[r2SCAN+U] Ag₂HfVO₅ (No. 148): magnetic moment = 0.0 μB/atom
[r2SCAN+rVV10] ScSbN (P4/nmm): magnetic moment = 0.0 μB/atom